Calculated properties

We ran DFT-r2SCAN on In3Li (space group Pnma, #62) and found that its ΔHf is -0.2 eV per atom.
When LaTiSbS6 (space group P-1) is calculated with r2SCAN+rVV10, the ΔHf is -1.3 eV per atom.
We ran r2SCAN+rVV10 on ZnInSbTe (space group P3m1) and found that its mass density is 5.65 g cm⁻³, its formation energy with respect to competing phases is 114 meV per atom, its cohesive energy is 2.66 eV per atom and its electronic DOS g(EF) is 0.04 per eV per atom.
We ran DFT-r2SCAN on Ge2La3Nb2 (space group P4/nmm, #129) and found that its theoretical band gap is 0.0 eV.
We ran DFT-r2SCAN on melilite-type Al2O7SiSr2 and found that its bulk modulus K is 109 GPa.
When the (331) L21 FeGaNi2 surface is calculated with DFT-r2SCAN, the surface formation energy is 1.9 J/m2.
When GaH7RbSm (space group P21, #4) is calculated with DFT-r2SCAN, the ΔHf is -0.4 eV per atom.
When Ta3N4 (space group Pnnm) is calculated with DFT-r2SCAN, the mass density is 12.37 g cm⁻³, the formation energy with respect to competing phases is 77 meV per atom, the cohesive energy is 7.38 eV per atom and the electronic DOS g(EF) is 0.41 per eV per atom.
When Cr2O6OsRb (space group P6322, #182) is calculated with r2SCAN with spin-orbit coupling in second variation, the r2SCAN m_orb at the site with the largest local moment is -0.025 μB.
When Al2Co3CuTi2 (space group Pn-3m, #224) is calculated with DFT-r2SCAN, the rigidity modulus is 99 GPa and the elastic modulus is 245 GPa.
When low-pressure BMg3N3 is calculated with derived from diffusion Monte Carlo on cohesion (with LDA's fixed nodes) and from the RPA on formation and cohesion (on r2SCAN's orbitals), the RPA underestimate of E_coh is 0.21 eV per atom.
We ran r2SCAN+DMFT at 600 K with a fixed double counting, paramagnetic on Al3C3Fe (space group R3m, #160) (double counting: fixed, bands: r2scan, kelvin: 600) and found that its gap in the paramagnetic DMFT spectral function is 0.0 eV, its effective mass enhancement from dynamical mean-field theory is 1.31, its DMFT-calculated electronic heat capacity coefficient per f.u. is 2.0 mJ/(mol K²), its largest long-lived local moment along one axis in paramagnetic DMFT is 0.18 μB and its largest DMFT instantaneous local moment m_inst along the spin quantisation axis is 1.72 μB.